Calculations on an H that isn't a hydroxyl's at an O vacancy holding two H (charge +1; with a neutral H atom or a hole on O) in amorphous oxide of Ga and Zn in the atomic ratio 5:1 with r2SCAN (remark: not checked against measurements; a learned potential made the glass; such forms are almost never the stable ones; some sites aren't minima in HSE06) yield an isotropic ¹H hyperfine coupling (mean over 6 sites) of 576 MHz, an isotropic ¹H hyperfine coupling (lowest of 6 sites) of 6.0 MHz, an isotropic ¹H hyperfine coupling (highest of 6 sites) of 1272 MHz and a scatter (1σ) of the isotropic ¹H hyperfine coupling (over 6 sites) of 513 MHz.